Calculated properties

r²SCAN predicts that LiBe2PH2 [P21/m] has a DOS effective mass m_d* of the conduction band of 1.8 m0, a CB effective density of states at room temperature of 6.2e+19 cm⁻³, an energy distance from the lowest conduction band to the next of 0.48 eV, a hole mass of 0.98 m0, a density of states effective mass of holes of 1.0 m0 and a N_v at room temperature of 2.7e+19 cm⁻³.
r²SCAN gives SrCoCuGe2 [I-4m2] (remark: metallic, and in good metals electrons carry most of the heat) a bulk-to-shear modulus ratio of 1.49, a longitudinal speed of sound of 4.76 km/s, a v_t of 2.83 km/s, an average speed of sound of 3.13 km/s, a Debye temperature of 355 K and a minimum lattice thermal conductivity κ_min of 0.84 W/(m K).
r²SCAN gives CaIrZnIn [C2/m] a number of electrons in occupied 5d states per Ir atom of 8.5, a mean energy of the filled iridium 5d states measured from the Fermi level of -2.24 eV, a number of electrons in occupied 3d states per Zn atom of 10, a mean energy of the filled zinc 3d states measured from the Fermi level of -7.20 eV, a number of electrons in occupied 5s states per In atom of 1.3 and a mean energy of the filled indium 5s states measured from the Fermi level of -5.79 eV.
r²SCAN gives Sc3Co2Si4 [C2/m] a Sc 3d contribution to N(E_F) in states per eV per Sc atom of 0.71, a Co 3d contribution to N(E_F) in states per eV per Co atom of 0.77 and a Si 3p contribution to N(E_F) in states per eV per Si atom of 0.20.
r²SCAN predicts that TlEuMo2O8 [Pbcn] has a N_v at room temperature of 3.5e+20 cm⁻³, a separation of the two highest valence bands in the VBM spin channel of 0.00 eV and an energy spacing ΔE between the α- and β-spin valence-band tops of 0.02 eV.
r²SCAN gives InZr3S6 [P21/m] a number of electrons in occupied 5s states per In atom of 1.8, a mean energy of the filled indium 5s states measured from the Fermi level of -3.65 eV, a number of electrons in occupied 5p states per In atom of 1.0, a number of electrons in occupied 4d states per Zr atom of 2.7, a number of electrons in occupied 3p states per S atom of 4.6 and a mean energy of the filled sulfur 3p states measured from the Fermi level of -4.15 eV.
r²SCAN predicts that TlRu2(P2O7)2 [P-1] has a largest sphere-integrated spin magnetic moment of 1.03 μ_B.
r²SCAN predicts that Nb2Fe3Sn [P63/mmc] has a real permittivity ε′ at 633 nm of 3.3 and an absorptive part ε_2 of the complex permittivity for 633 nm light of 23.